Computed values

compound, symmetry, case, functional, remark, result, expt.
Pt2P3N, P21, -3% uniaxial strain along [010], r²SCAN, without LO-TO splitting, top zone-centre optical mode 734 cm⁻¹, -
macedonite (lead(II) titanate), -, +3% (100) biaxial strain, LDA, -, theoretical lowest direct bandgap 2.681 eV, -
Ti3RuPd4, P4/mmm, -, PBEsol, -, volume 15 Å³/atom, -
cubic ScZn3, Pm-3m, -, r2SCAN-L, doubtful: it includes the strain energy of another functional's geometry, E_form -0.3 eV/atom, -
Cs4Pt2S2TeSe, Cm, at 8 GPa, r²SCAN, -, theoretical lowest direct bandgap 1.482 eV, -
rhombohedral Mg2SnSiO6, R3, -, CAM-B3LYP, doubtful: it includes the strain energy of another functional's geometry, mixing energy relative to MgSiO3 and MgSnO3 in the R-3 structure 38.63 meV/atom, -
monoclinic MgCd2HgS4, Pm, [001] axis strained uniaxially by +2.4%, r²SCAN, -, static dielectric constant ε0 10, -
Al2AsSb, P-4m2, +1.2% biaxial strain in the (001) plane, PET-OMAD-S (machine-learned potential), -, "softest optical mode frequency at q = 0 (negative if unstable) 80.16 cm⁻¹; κl,avg (300 K) 36.51 W/(m·K); κ_lat ⊥ c at 300 K 38.25 W/(m·K); κL,c(300 K) 33.02 W/(m·K); isotropic average of the lattice thermal conductivity tensor at 300 K in the absence of isotopic disorder 37.08 W/(m·K)", -
trigonal In3Al3P2Sb4, P3m1, -, HISS, -, volume 28 Å³/atom, -
rhombohedral lanthanum iron oxide, -, "uniaxially strained by -3% along [0001], zero transverse strain", r2SCAN+rVV10, -, net magnetic moment μ 0.9 μB/atom, "unstrained LaFeO3 (orthorhombic perovskite, Pnma): saturation moment per atom 0.0088 μB (single crystal, in a saturating field, weak ferromagnetic moment of canted antiferromagnet, bulk)"
ScAlCl6, C2, -, optB88-vdW, -, volume 24 Å³/atom, -
cubic Na3TeF, Pm-3m, -, LDA, -, volume 19 Å³/atom, -
rhombohedral In2Al5As4Bi3, R3m, [1-100] axis strained uniaxially by -1.6%, HISS, -, strain-induced change in total energy 2.082 meV/atom; stress along the uniaxial loading direction (positive for tension) -1.455 GPa, -
Rh2Bi2SeS, P21, -, HISS, -, CBM effective mass 1.16 m₀, -
monoclinic CaZn2PBr3, Pm, -, G0W0+BSE, -, refractive index n at 589 nm with electron-hole interaction 2.237, -
tetragonal PtPdZn, I4mm, -, HSE06, -, D(E) averaged from about 0.2 eV below to about 0.2 eV above EF 0.271 states/eV per atom; average band velocity magnitude at EF 10.90 10⁵ m/s, -
Na2ScInBr6, R3, -, PBEsol, -, volume 31 Å³/atom, -
InAl3P3As, P3m1, -, r2SCANh, -, theoretical lowest direct bandgap 2.569 eV, -
rhombohedral CaPdAuZn, R3m, in the CaPdCuZn lattice, r²SCAN, -, intrinsic resistivity at 300 K 12 μΩ·cm, -
monoclinic Cu2CdSiSSe3, Cm, [100] axis strained uniaxially by -0.8%, PBE0, -, volume 22 Å³/atom, -
orthorhombic BaCaZnP2, Cmc21, -, PET-OMat-S (machine-learned potential), -, E_form -1.0 eV/atom, -
Li3F2Cl, P-3m1, -, MS1, -, CBM effective mass 0.78 m₀, -
NiAs-type niobium(II) sulfide, -, +1.5% (10-10) biaxial strain, MACE-MPA-0 (machine-learned potential), -, "strain-induced change in total energy 6.626 meV/atom; average in-plane normal stress (+ tensile, − compressive) 4.533 GPa", -
CaNi3ZnAl, P2/m, -, r2SCAN+rVV10, -, theoretical band gap 0.0 eV, -